First-principles data

- Si(100)-(2×1):H with one H per dimer atom, reaction MoCp2H2 → MoH(C5H5)2* + H* (opening one of the surface's Si-Si bonds; MoCp2H2 = bis(cyclopentadienyl)dihydridomolybdenum), 1.18 nm² of surface per supercell: optB88-vdW//r²SCAN+rVV10 (remark: r2SCAN+rVV10 missed its lab check on barriers) activation barrier (from the adsorbed state) 1.51 eV, transition-state energy (relative to the separated reactants) 0.85 eV
- SiOCH, modeled as methylated amorphous SiO2 with 2.8 Si-CH3 and 1.4 OH per nm², reaction OH* + HexSH → C6H13S* + H2O (HexSH = hexanethiol), 1.45 nm² of surface per supercell: ωB97M-V//r²SCAN+rVV10 (remark: r2SCAN+rVV10 missed its lab check on barriers; one patch of a glass that a learned potential made; the slab may have a lower form) activation barrier (from the adsorbed state) 1.86 eV, transition-state energy (relative to the separated reactants) 0.94 eV